Calculated properties

crystal; case; method; remark; log10 k_f (k_f in s⁻¹, ZPE-corrected) at 125 °C; log10 k_f (k_f in s⁻¹, ZPE-corrected) at 400 °C
Si_db (back-bonded to two Si and one Ge) in the vicinity of the interface of a nitrided SiO₂ film on Si₀.₇₅Ge₀.₂₅(110) pseudomorphic to Si; 0.6 Å into the Si0.75Ge0.25 from interface 1, total charge 0, reaction: Si• + H2 → Si-H + H; LC-ωPBE + transition-state theory with a kT/h prefactor; "one path at one site in one model; the released atom ends up bonded, not free; an end point may not be fully relaxed; more than one step, with one saddle converged; the same calculation in HSE06 missed its lab check"; 2.4; 6.9
intact Hf–O bond near the amorphous HfO₂/amorphous SiO₂ interface; 2.1 Å into the amorphous HfO2 from interface 1, total charge 0, reaction: Hf-O + HF → Hf-F + H-O; RPBE + transition-state theory with a kT/h prefactor; "one path at one site in one model; not checked against measurements"; -2.9; 3.8